## F2LaLuSe2 in Amm2
r2SCAN+D3(BJ)-ATM results
energy of mixing from LuSeF and LaSeF in the Cmcm structure: 35.16 meV/atom